{"compound": "initially bare NiAl(110), after adsorbing 13.0 S per nm²", "system": "0.92 nm² cell", "method": "r2SCAN+rVV10", "remark": "a rebuilt layer, which a real surface needn't reach; from a provisional projection; r2SCAN+rVV10's magnetism here may be an artefact", "average ICOHP of the intact Al–Ni back bonds before surface modification (lifted surface Al bonded to 4 added S) [eV]": -1.62, "average ICOHP(Al–Ni) after modification over the back bonds that remain intact for a lifted surface Al bound to 4 added S [eV]": -0.35}